Calculated properties

- wurtzite AlN [P6₃mc], zirconium substitutional on aluminum complexed with a vacant aluminum site, charge 0, spin 1, about Cs symmetry, nucleus: N with 4 Al at 1.89 to 1.90 Å, 2.89 Å from the atom with the most spin, mean of 2 alike: HSE06 smallest-magnitude principal value of the ¹⁴N hyperfine tensor 0.96 MHz, ¹⁴N A-tensor eigenvalue of intermediate magnitude 0.97 MHz, principal ¹⁴N hyperfine coupling constant of largest magnitude 4.30 MHz, core contribution to A_iso(¹⁴N) -1.01 MHz
- wurtzite GaN [P6₃mc], lithium substitutional on gallium complexed with a vacant nitrogen site, charge 0, spin 1/2, about Cs symmetry, nucleus: N with 4 Ga at 1.91 to 1.98 Å, 1.91 Å from the atom with the most spin, mean of 2 alike: HSE06 (remark: this charge is never the stable one) smallest-magnitude principal value of the ¹⁴N hyperfine tensor 5.38 MHz, ¹⁴N A-tensor eigenvalue of intermediate magnitude 5.39 MHz, principal ¹⁴N hyperfine coupling constant of largest magnitude 11.5 MHz, core contribution to A_iso(¹⁴N) -1.88 MHz
- β-Si₃N₄, technetium substitutional on silicon, charge 0, spin 1/2, about Cs symmetry, nucleus: N with 2 Si at 1.70 to 1.72 Å and 1 Tc at 1.87 Å, 1.87 Å from the atom with the most spin: HSE06 smallest-magnitude principal value of the ¹⁴N hyperfine tensor -1.97 MHz, ¹⁴N A-tensor eigenvalue of intermediate magnitude -2.68 MHz, principal ¹⁴N hyperfine coupling constant of largest magnitude -3.75 MHz, core contribution to A_iso(¹⁴N) 0.45 MHz